{"formula": "monoclinic guanidinium hexafluorosilicate", "sg": "C2/m", "xc": "HSE", "theoretical smallest direct gap [eV]": 6.73, "bandgap calculated with spin–orbit coupling (SOC) [eV]": 6.73}
{"formula": "KIn5Te8", "sg": "C2/m", "xc": "r²SCAN+rVV10", "theoretical smallest direct gap [eV]": 0.68, "bandgap calculated with spin–orbit coupling (SOC) [eV]": 0.58}